bare, unpassivated amorphous InGaZnO4, Cl atom (in a molecule with no bond to the surface; bonded to 2 F) of intact adsorbed ClF3, adsorbate coverage of 0.86 per nm² by r2SCAN+rVV10 (remark: one small patch, and a learned potential made the glass; partly dissociated, with a bond stretched by over 18%; at best metastable, as a reacted form is lower) -> bond length d(Cl-F) 1.68 angstrom, vertical offset Δz from the highest non-H atom of the pre-adsorption surface 0.3 angstrom